DFT results

3C-silicon carbide (#216), C_{Si}–N_{C} pair, 3C polytype, charge 0, spin 1/2, about C3v symmetry, nucleus: C with 3 C at 1.56 Å, part of the defect and with the most spin by r²SCAN on HSE06 geometries (remark: in a test radical the isotropic part was over 25% off the all-electron value) => ¹³C isotropic hyperfine parameter a_iso 124 MHz, ¹³C anisotropic hyperfine parameter b (A∥ = a + 2b) 47.8 MHz
C (Fd-3m), Al on C's site next to a vacancy of C, charge -1, spin 1, about D3d symmetry, nucleus: C with 3 C at 1.51 to 1.52 Å and 1 Al at 2.02 Å, with the most spin, mean of 6 alike by DD-PBE0 on HSE06 geometries => ¹³C isotropic hyperfine parameter a_iso 44.1 MHz, ¹³C anisotropic hyperfine parameter b (A∥ = a + 2b) 13.4 MHz, N↑ − N↓ in the atom's Voronoi cell 0.232 electrons